Computed values

crystal  symmetry  case  method  remark  energy of defect formation with the Fermi level at the gap centre [eV]  equilibrium charge state for a mid-gap Fermi level [e]
C-type dysprosium sesquioxide  -  tantalum interstitial defect, chemical potentials referenced to the elemental phases  rev-vdW-DF2 with HSE06 band edges  a lower state may be missing; an unsure finite-size correction; the guest's 4f shell is frozen; not checked against measurements  2.69  5
alpha-GeTe  R3m  K on Ge's site, with the pure elements as reservoirs  r2SCAN+rVV10 with HSE06 band edges  not checked against measurements  -1.75  -1